Calculated properties

| Formula | Space group | Case | Theory | Result |
|---|---|---|---|---|
| CaMgS2 | R-3m, no. 166 | spin-restricted | r²SCAN | calculated density 2.63 g/cc; atomisation energy per atom 4.47 eV per atom |
| nickel trifluoride (NiF3) | R-3, no. 148 | - | r²SCAN | calculated density 4.52 g/cc; energy relative to competing phases -109 meV atom⁻¹; atomisation energy per atom 3.77 eV per atom |
| Nb3B3C | Cmcm, no. 63 | - | r²SCAN | calculated density 7.32 g/cc; atomisation energy per atom 7.28 eV per atom; DOS at the Fermi level 0.22 per eV per atom |
| InTaF6 | R-3, no. 148 | - | r2SCAN+rVV10 | calculated density 5.50 g/cc; energy relative to competing phases -55 meV atom⁻¹; atomisation energy per atom 5.18 eV per atom |
| CuZn2GaS4 | P-42m | - | r²SCAN | calculated density 4.27 g/cc; energy relative to competing phases 8 meV atom⁻¹ |
| YRhSi2 | Immm, no. 71 | - | r²SCAN | calculated density 5.87 g/cc; energy relative to competing phases 46 meV atom⁻¹; atomisation energy per atom 5.70 eV per atom; DOS at the Fermi level 0.28 per eV per atom |
| SrCaInN | P4/nmm, no. 129 | - | r2SCAN+rVV10 | calculated density 4.60 g/cc; energy relative to competing phases 203 meV atom⁻¹; atomisation energy per atom 3.50 eV per atom; DOS at the Fermi level 0.35 per eV per atom |
| TlPo | Fm-3m, no. 225 | - | r2SCAN+rVV10 | calculated density 10.09 g/cc; energy relative to competing phases 95 meV atom⁻¹; atomisation energy per atom 2.52 eV per atom; DOS at the Fermi level 0.49 per eV per atom |